First-principles data

We ran transition-state theory on HSE06-D3(BJ)//r2SCAN+rVV10 on MoCl5 adsorbed on a full inhibitor layer of 2,2,6,6-tetramethyl-3,5-heptanedione (enol) (bound by Hthd + OH* → C11H19O2* + H2O; 1.4 per nm²) on amorphous SiO2 with 4.1×10¹⁴ OH/cm² (1.45 nm² cell) (remark: not checked against measurements; one patch of a glass that a learned potential made; the reference layer relaxed to a lower form; the slab has a lower form; with estimated vibrations) and found that its Arrhenius activation energy of molecular desorption at 400 °C is 0.66 eV, its log10 of the molecular desorption rate constant in s⁻¹ at 250 °C is 10.1, its log10 of the molecular desorption rate constant in s⁻¹ at 400 °C is 11.6 and its log10 of the molecular desorption rate constant in s⁻¹ at 550 °C is 12.5.
We ran PBE0-D3(BJ)//ωB97X-D3(BJ) on the gas-phase ion-pair formation e⁻ + MoCl3(OiPr) → MoCl2(OiPr)⁺ + Cl⁻ + e⁻ (remark: not checked against measurements) and found that its thermochemical threshold at 0 K is 7.64 eV.
When the reaction [C4H9S]* + Hf(OiPr)4 → OiPr* + [C4H9S]Hf(OiPr)3 (Hf(OiPr)4 = tetraisopropoxohafnium) at a full inhibitor layer of butanethiol (bound by BuSH → C4H9S* + ½ H2; 5.7 per nm²), less one molecule per cell, on bare Ru(0001) (1.57 nm² cell, gas at 10 Pa) is calculated with transition-state theory on rev-vdW-DF2//r2SCAN+rVV10 (remark: not checked against measurements; a structure isn't fully relaxed; from a constrained structure, not a true saddle; the final products' energy is unknown; with estimated vibrations), the log10(net TOF / s⁻¹) at 150 °C, without competing reactions is -58.7, the log10(net TOF / s⁻¹) at 250 °C, without competing reactions is -48.4 and the log10(net TOF / s⁻¹) at 350 °C, without competing reactions is -41.4.
When an O atom (of a hydroxyl; neighbours Zn at 1.95 Å (which has 4 O), Zn at 1.99 Å (4 O), Zn at 2.04 Å (4 O); H at 1.030 Å; 1.03 Å from the defect) at interstitial H (charge +1; as a hydroxyl; nearest metals Zn at 2.4 Å, Zn at 2.6 Å, Zn at 2.6 Å, Zn at 2.6 Å and Zn at 2.7 Å) in amorphous In-Zn-O with In:Zn = 1:2 is calculated with DFT-r2SCAN (remark: such values missed their lab check; a learned potential made the glass; the structure isn't a minimum in HSE06), the electric quadrupole coupling constant C_Q of the O-17 nucleus is -2.92 MHz and the EFG asymmetry parameter η is 0.31.
We ran TASK on oxygen vacancy with incorporated hydrogen near the interface between amorphous HfO2 and the amorphous InGa3Zn2O8 beneath it (0.2 Å into the amorphous HfO2 from interface 1) (remark: one site in one model; one charge is only metastable; the glass itself may hold the carrier; the passivant doesn't stay bonded at the defect; its depth differs with its charge; the same calculation in HSE06 missed its lab check) and found that its thermodynamic charge-state transition energy (+3/+1) measured from the valence band top of amorphous InGa3Zn2O8 is 2.95 eV.
We ran r2SCAN+rVV10 on the reaction MoOCl4* + H2 → MoHCl4(OH)* on amorphous Al2O3 with 7.2 OH per nm², carrying the product of MoCl5 → MoCl4* + Cl* (with one of the surface's O pulled off it and onto the Mo in the product's settled form, so that the unit has no bond to the surface) (1.11 nm² cell) (remark: one patch of a glass that a learned potential made; the precursor's own reaction is doubtful; the slab has a lower form) and found that its H–O separation at the saddle point for the bond that forms is 1.17 Å, its Mo–H separation at the saddle point for the bond that forms is 1.84 Å, its transition-state distance of the cleaved H-H bond is 1.14 Å and its lower bound on the imaginary frequency of the transition state is 1406 cm⁻¹.
We ran DFT-HSE06 on complex of one oxygen vacancy and 2 hydrogen atoms near the a-Al2O3/a-InGa3Zn2O8 interface (0.4 Å into the amorphous Al2O3 from interface 2) (remark: one site in one model; a metastable level; includes a wider rearrangement of the stack; this method missed its lab check) and found that its thermodynamic charge-state transition energy (+1/0) measured from the valence band top of amorphous InGa3Zn2O8 is 1.18 eV.
We ran RPBE//rev-vdW-DF2 on atomic H adsorbed on Mo(110) precovered with 7.1 SiCl per nm² (1.12 nm² cell) (remark: the same calculation in rev-vdW-DF2 missed its lab check on clean surfaces) and found that its formation energy E_f with respect to gaseous H2 is -0.06 eV and its change in adsorbate binding energy from the clean surface (positive = weakened, negative = strengthened) is 0.52 eV.
We ran LAK on F-for-N substitution in a monoclinic HfO2(010) stack with TiN(001) electrodes on both sides and 3.7 extra O per nm² (in the electrode's outer plane at interface 1, at a site bonded to 5 Ti, 9.4×10¹³ per cm²) (remark: one site in one model; only its sign was checked against measurements) and found that its Δφbn (positive if EWF rises) is 0.00 eV.
We ran DFT-HSE06 on wurtzite-structure AlN containing 25 at.% beryllium and 25 at.% tin relative to total cations (stress-free, one quasi-random Al24Be12Sn12N48 cell) and found that its longitudinal wave velocity along the c axis at constant electric displacement is 8.67 km/s.
When [WO2(OH)(H2O)3]⁺(aq) = [WO2(OH)2(H2O)2](aq) + H⁺(aq) is calculated with ωB97M-V/SMD//B3LYP-D4 with 12 explicit outer waters (remark: this method missed its lab check; the method's mean absolute error on like measurements is 1.6 log units), the pK_a at 25 °C is 1.5 and the ΔG°_rxn(25 °C) is 8.5 kJ/mol.
We ran HSE06 on r2SCAN geometries on an In atom (neighbours O at 2.03, 2.17, 2.18, 2.18 and 2.20 Å; nearest metal Zn at 2.77 Å; 2.17 Å from the defect) at an O vacancy (charge +1; the missing O was bonded to 1 In, 1 Ga and 1 Zn; nearest metals Zn at 1.7 Å, Ga at 2.0 Å, In at 2.2 Å, Ga at 2.8 Å and Zn at 3.5 Å) in amorphous In-Ga-Zn-O (In:Ga:Zn = 2:1:1) (remark: not checked against measurements; a learned potential made the glass; it may ionize in a larger cell; this method's Ga and In couplings were 30 to 70% too small in two measured radicals; the isotropic part lacks core polarization; this form is never the stable one in HSE06) and found that its A_iso(¹¹⁵In) is 590 MHz, its ¹¹⁵In hyperfine coupling tensor principal component (smallest in magnitude) is 544 MHz, its principal ¹¹⁵In hyperfine coupling constant of intermediate magnitude is 546 MHz and its largest-magnitude eigenvalue of the In-115 hyperfine matrix is 679 MHz.
When an In atom (neighbours O at 2.04, 2.04, 2.14, 2.15 and 2.31 Å; nearest metal Ga at 2.84 Å; 2.7 Å from the defect) at interstitial H (charge +1; as a hydroxyl; nearest metals Ga at 2.4 Å, Ga at 2.6 Å, In at 2.7 Å, In at 2.8 Å and In at 2.8 Å) in amorphous InGaZnO4 is calculated with r2SCAN ΔSCF (remark: not checked against measurements; a learned potential made the glass; without the cell's charged background, about 0.2 eV higher per unit of positive charge), the ΔEB(In 3d) with respect to the pristine-film In average is 0.62 eV.
We ran ωB97M-V//ωB97X-D3(BJ) on the gas-phase dissociation ZnH(hmds)⁻ → Zn(hmds) + H⁻ (hmds: bis(trimethylsilyl)amido) (remark: not checked against measurements; the ion is at best metastable) and found that its fragmentation energy at 0 K is 2.72 eV.
We ran PBE0-D3(BJ)//ωB97X-D3(BJ) on the reactant complex of the gas-phase oxidative addition RhCp(CO) + HCl → RhHCpCl(CO) (singlet) (remark: not checked against measurements) and found that its enthalpy change from the free reactants at 298 K is -66.1 kJ/mol.
We ran scalar-relativistic r2SCAN on an isolated neutral Cl–Kr atom pair (lowest electronic state found, spin-unrestricted) and found that its total spin squared ⟨S²⟩ at an interatomic distance of 0.2 Å is 0.75, its total spin squared ⟨S²⟩ at an interatomic distance of 0.25 Å is 0.75, its total spin squared ⟨S²⟩ at an interatomic distance of 0.3 Å is 0.75, its total spin squared ⟨S²⟩ at an interatomic distance of 0.35 Å is 0.75, its total spin squared ⟨S²⟩ at an interatomic distance of 0.4 Å is 0.75 and its total spin squared ⟨S²⟩ at an interatomic distance of 0.45 Å is 0.76.
We ran ωB97M-V//ωB97X-D3(BJ) on the gas-phase reaction e + ScH2 → ScH + H⁺ + 2e (remark: not checked against measurements; a ground state's spin is unsure; spin-contaminated) and found that its thermochemical threshold at 0 K is 16.19 eV.
When Ti2SnC MAX phase (P63/mmc) is calculated with TASK (remark: not checked against measurements), the AFS (sum of spin-up and spin-down) is 23.2 Å⁻², the average Fermi velocity is 6.03 ×10⁵ m/s and the density of states at the Fermi level is 0.395 states/(eV atom).
We ran r2SCAN on r2SCAN+rVV10 geometries on a surface Ir atom (bonded to 9 Ir, and to C of the adsorbate; 1.1 Å below the adsorbate-free surface's top heavy atom) beside intact adsorbed (1,3-cyclohexadiene)(methylcyclopentadienyl)iridium on Ir(111), with a quarter layer of O in fcc hollows (2×2) (coverage 0.98 per nm²) and found that its Bader charge on Ir in the ground state is 0.07 e and its Bader charge of Ir with the core hole (hole charge included) is -0.10 e.
When an isolated neutral F–Pt atom pair (lowest electronic state found, relative to the separate atoms) is calculated with scalar-relativistic CCSD(T) (remark: not checked against measurements; lacks spin-orbit coupling, which matters here), the E_int at R = 0.8 Å is 186.5 eV, the E_int at R = 0.9 Å is 111.7 eV, the E_int at R = 1 Å is 66.60 eV, the E_int at R = 1.1 Å is 38.47 eV, the E_int at R = 1.2 Å is 20.92 eV and the E_int at R = 1.3 Å is 10.16 eV.
When the aqueous cleavage of the Si-Cl bond of SiH(SiH3)2-Cl (a cluster model of silicon after a halogen's etch) by water (helped by HF) (3 further explicit waters, etchant at 1 mol/L, associative path) is calculated with ωB97M-V/C-PCM//B3LYP-D4 (remark: this method missed its lab check), the complexation free energy at 25 °C (reactant complex minus separated reactants) is 36.7 kJ/mol, the ΔG(separated reactants → intermediate adduct) at 25 °C is 33.2 kJ/mol, the G(TS2) − ΣG(isolated reactants) for Si–Cl bond breaking with 3 H transfers at 25 °C is 40.2 kJ/mol and the Gibbs free energy change from the separated reactants to the product complex at 25 °C is 28.3 kJ/mol.
When the Co(OH) + F channel of gas-phase CoF(OH) dissociation is calculated with PBE0-D3(BJ)//ωB97X-D3(BJ) (remark: not checked against measurements), the D_0 is 5.27 eV.
We ran B2GP-PLYP-D3(BJ)//ωB97X-D3(BJ) on Br⁻ production by DEA to gas-phase FeBr(CO)3 with Fe(CO)3 as the neutral fragment (remark: not checked against measurements; a ground state's spin is unsure; spin-contaminated) and found that its thermochemical threshold at 0 K is -0.14 eV.
When I⁻ production by DEA to gas-phase TiCl2I with TiCl2 as the neutral fragment is calculated with PBE0-D3(BJ)//ωB97X-D3(BJ) (remark: not checked against measurements), the thermochemical threshold at 0 K is 0.07 eV.
We ran TASK on vacant O site near the boundary between non-crystalline HfO2 and non-crystalline InGaZn4O7 (2.7 Å into the amorphous InGaZn4O7 from interface 1) (remark: one site in one model; one charge is only metastable; the glass itself may hold the carrier; includes a wider rearrangement of the stack; a lower structure may be missing; the same calculation in HSE06 missed its lab check) and found that its thermodynamic charge-state transition energy (+2/+1) measured from the valence band top of amorphous InGaZn4O7 is 2.99 eV.
When AuZr2 (I4/mmm) (r2SCAN structure) is calculated with PBEsol + Boltzmann transport with a constant relaxation time (remark: the same calculation in r2SCAN missed its lab check on Hall coefficients for a constant mean free path; the lattice has imaginary phonons at 295 K in one or more functionals), the initial slope dρ_H/dB of the ordinary Hall resistivity for B ∥ a at 295 K (negative if electron-like) is 6.17 ×10⁻¹⁰ m³/C, the weak-field ordinary Hall constant at 295 K for a c-axis field (positive if hole-like) is 1.29 ×10⁻¹⁰ m³/C and the ordinary Hall effect (OHE) coefficient averaged over orientations at 295 K (weak field, negative for electrons) is 4.54 ×10⁻¹⁰ m³/C.
We ran DFT-HSE06 on BaRh2Ge2 (I4/mmm) (r2SCAN structure) and found that its ρλ along the a axis at constant λ is 39.5 ×10⁻¹⁶ Ω m², its (ρ₀λ)_c, constant mean free path is 24.4 ×10⁻¹⁶ Ω m² and its ρ×λ figure of merit (constant mean free path, from the isotropic average of the conductivity tensor) is 32.7 ×10⁻¹⁶ Ω m².
We ran LAK on r2SCAN geometries on an O atom (bonded to 2 In and 1 Zn; 2.59 Å from the defect) at interstitial H (charge -1; as H on metal; nearest metals Zn at 1.7 Å, In at 2.0 Å, In at 2.6 Å, Zn at 3.0 Å and Ga at 3.1 Å) in amorphous In-Ga-Zn oxide (In:Ga:Zn = 5:1:6) (remark: such values missed their lab check; a learned potential made the glass; usually not the lowest form at this charge; the sign means little, as η is near 1) and found that its electric quadrupole coupling constant C_Q of the O-17 nucleus is 2.83 MHz.
We ran DFT-PBEsol on graphitic-like hexagonal AlN (planarity enforced) with all-In cation columns along c making up 8.33% of the cation sites (stress-free, Al44In4N48 cell) (remark: not checked against measurements) and found that its lattice constant a is 3.332 Å and its unit-cell edge c is 4.248 Å.
When the reaction O-H* + HfCp2Me2 → O-Hf(C5H5)2Me* + CH4 (HfCp2Me2 = bis(cyclopentadienyl)dimethylhafnium) at a full inhibitor layer of acetylacetone (enol) (bound by Hacac + OH* → C5H7O2* + H2O; 3.3 per nm²), less one molecule per cell, on amorphous HfO2 with 6.7×10¹⁴ OH/cm² (1.19 nm² cell) is calculated with r2SCAN+rVV10 (remark: not checked against measurements; one patch of a glass that a learned potential made), the adsorbed-product state energy with respect to the isolated reactants is 0.28 eV.
We ran rev-vdW-DF2 on solid Ir(C6H10)(C5H5) (C6H10 has SMILES C=CCCC=C) (molecular crystal, space group Pc, 2 formula units per primitive cell, hypothetical packing copied from the Co analogue, an ordered model of a disordered crystal) and found that its ρ is 2.371 g cm⁻³ and its lattice repeat distance along the unique axis is 12.819 Å.
When a substitutional Ir impurity at the Ga site (Ir_Ga) in beta-gallium(III) oxide (on the 4i site with 6 O neighbours at a mean 2.00 Å, with the pure elements as reservoirs) is calculated with rev-vdW-DF2 with HSE06 band edges (remark: not checked against measurements), the formation energy for EF in the middle of the band gap is 3.46 eV and the energetically most favorable charge state, Fermi level halfway between VBM and CBM is 1 e.